crystal  system  method  remark  IR int. loss (normalized per cell, height-matched single line) [km/mol]
β-Si3N4(0001) with surface densities of 6.0 nm⁻² for NH2 and 6.0 nm⁻² for NH  loss peak (mostly the C-C stretch of CH3 bonded to C) in the infrared difference spectrum (after less before, reacting groups only, field normal to the surface, 20 cm-1 line width) of the step N-Hf(NH2)(NEtMe)2* + NH3 → N-Hf(NH2)2(NEtMe)* + HNEtMe (earlier: Hf(NEtMe)4 binds at N-H and loses NEtMe as HNEtMe, then NH3 replaces the grafted group's NEtMe with NH2, releasing HNEtMe), A_cell = 1.5 nm²  r²SCAN+rVV10  not checked against measurements; the product may have lower forms  4.0